DFT results

Crystal & Symmetry & Method & Calculated bandgap energy [eV] \\
\hline
Ba2SrBiO6 & P-31c & HSE06 & 0.43 \\